First-principles data

Task: estimate the r2SCAN+rVV10 result for BaGa2Se4 [I422] (T = 300 K).
Answer: median mean free path of heat-carrying phonons 21 nm, median heat-carrier speed 1.8 km/s and median phonon lifetime (heat-carrying modes) 12 ps